## transfer of one oxygen atom from adsorbed MoO(NH)(OH)Cl<sub>2</sub> to the Mo/N-terminated β-Mo<sub>2</sub>N(001) surface to leave adsorbed Mo(NH)(OH)Cl<sub>2</sub>
rev-vdW-DF2 results
remark: this method missed its lab check
reaction barrier measured from the adsorbed reactant: 1.36 eV

## elementary step (CH<sub>3</sub>)<sub>3</sub>CNH<sub>2</sub>* + * → CH<sub>3</sub>C(CH<sub>2</sub>)(CH<sub>3</sub>)NH<sub>2</sub>* + H* on Mo(110)
r2SCAN+rVV10//rev-vdW-DF2 results
remark: the same calculation in rev-vdW-DF2 missed its lab check
reaction barrier measured from the adsorbed reactant: 0.66 eV
TS energy vs. gas-phase reactant: -0.83 eV

## elementary step H<sub>2</sub>O* + * → OH* + H* on Cu(111)
optB88-vdW//rev-vdW-DF2 results
remark: the same calculation in rev-vdW-DF2 missed its lab check
reaction barrier measured from the adsorbed reactant: 1.28 eV
TS energy vs. gas-phase reactant: 0.96 eV

## the reaction CH3CH2CH2C* → CH3CH2CHC* + H* on Ru(0001)
optB88-vdW//rev-vdW-DF2 results
remark: the same calculation in rev-vdW-DF2 missed its lab check
reaction barrier measured from the adsorbed reactant: 0.42 eV

## CpH(ads) → Cp(ads) + H(ads) on Ir(111)
r2SCAN+rVV10//rev-vdW-DF2 results
remark: the same calculation in rev-vdW-DF2 missed its lab check
reaction barrier measured from the adsorbed reactant: 0.52 eV
TS energy vs. gas-phase reactant: -2.35 eV

## the reaction RhO(cod)* → RhO* + cod* on Rh(111), cod: 1,5-cyclooctadiene
optB88-vdW//rev-vdW-DF2 results
remark: the same calculation in rev-vdW-DF2 missed its lab check; DFT didn't follow the whole path
reaction barrier measured from the adsorbed reactant: 1.78 eV

## H transfer from adsorbed SiH<sub>2</sub>I to the Si/Ti-terminated C54-TiSi<sub>2</sub>(131) surface (unit cell with a < b < c) to give SiHI* and H*
RPBE//rev-vdW-DF2 results
remark: the barrier may be too low, as DFT didn't follow the whole path
reaction barrier measured from the adsorbed reactant: 0.51 eV

## scission of surface-bound COOH into surface-bound CO and OH on the Co/Si termination of CoSi(100)
rev-vdW-DF2 results
remark: this method missed its lab check; the saddle is mainly another motion than the bond's breaking
reaction barrier measured from the adsorbed reactant: 0.63 eV

## the reaction SiH3N(CH3)2* → SiH2N(CH3)2* + H* on Si-terminated MnP-type RhSi(011) (axes b < a < c)
r2SCAN+rVV10//rev-vdW-DF2 results
remark: the same calculation in rev-vdW-DF2 missed its lab check; it probably has a faster way to split
reaction barrier measured from the adsorbed reactant: 0.07 eV
TS energy vs. gas-phase reactant: -1.92 eV

## *HCHO → *CH<sub>2</sub> + *O on the N/Ti-terminated TiN(100) facet
RPBE//rev-vdW-DF2 results
remark: the barrier may be too low, as DFT didn't follow the whole path
reaction barrier measured from the adsorbed reactant: 0.89 eV
TS energy vs. gas-phase reactant: 0.20 eV

## reaction NbCp(CO)4* → Nb(cyclo[CCHCHCHCH])(CO)4* + H* on Si-terminated NbSi2(10-12) precovered with 15.6 Nb per nm², surface cell area 2.05 nm²
RPBE//rev-vdW-DF2 results
remark: the surface itself rearranges; it may split as it lands; the barrier may be too high, as the path starts above the reactants' lowest state
reaction barrier measured from the adsorbed reactant: 2.44 eV

## the reaction OSiO* → SiO* + O* on Al/Ni-terminated NiAl(110)
RPBE//rev-vdW-DF2 results
reaction barrier measured from the adsorbed reactant: 1.09 eV

## the reaction AlH* → Al* + H* on Al-terminated θ-CuAl2(001)
RPBE//rev-vdW-DF2 results
reaction barrier measured from the adsorbed reactant: 0.40 eV

## the reaction cyclo[C(CH2CH3)CH2CH2CH2CH]* → cyclo[C(CH2CH3)CH2CH2CHCH]* + H* on Al/Co-terminated CoAl(110)
RPBE//rev-vdW-DF2 results
remark: the reactant is unbound in this method, so this means little
reaction barrier measured from the adsorbed reactant: 0.40 eV

## surface reaction Al(N(CH<sub>3</sub>)<sub>2</sub>)Br(ads) → Al(N(CH<sub>3</sub>)<sub>2</sub>)(ads) + Br(ads) on Al<sub>3</sub>Ti(110) with Al termination
RPBE//rev-vdW-DF2 results
remark: the top lies below the separated reactants or products
reaction barrier measured from the adsorbed reactant: 0.76 eV

## the reaction CH2C(CH)CH2* → CH2CCH2* + CH* on Si-terminated tetragonal WSi2(112)
rev-vdW-DF2 results
remark: this method missed its lab check; the barrier may be too low, as DFT didn't follow the whole path
reaction barrier measured from the adsorbed reactant: 1.43 eV

## loss of one I atom from adsorbed SiF<sub>3</sub>I to the surface, forming SiF<sub>3</sub>* and I*, on Si-terminated MoSi<sub>2</sub>(112) in the tetragonal phase
optB88-vdW//rev-vdW-DF2 results
remark: the same calculation in rev-vdW-DF2 missed its lab check
reaction barrier measured from the adsorbed reactant: 0.31 eV
TS energy vs. gas-phase reactant: -0.15 eV

## cyclo[CCHCHCHCH]* → cyclo[CCCHCHCH]* + H* on the Si-terminated (110) surface of Mo<sub>3</sub>Si
rev-vdW-DF2 results
remark: this method missed its lab check
reaction barrier measured from the adsorbed reactant: 1.02 eV

## splitting of chemisorbed TaCl<sub>3</sub> into adsorbed TaCl<sub>2</sub> and a chlorine adatom on Si-terminated TaSi<sub>2</sub>(10-12)
rev-vdW-DF2 results
remark: this method missed its lab check; the surface itself rearranges; the saddle is mainly another motion than the bond's breaking
reaction barrier measured from the adsorbed reactant: 0.43 eV

## Zn–C<sub>2</sub>H<sub>5</sub> bond cleavage in adsorbed Zn(C<sub>2</sub>H<sub>5</sub>) to give adsorbed fragments on Co(0001)
r2SCAN+rVV10//rev-vdW-DF2 results
remark: the same calculation in rev-vdW-DF2 missed its lab check
reaction barrier measured from the adsorbed reactant: 0.82 eV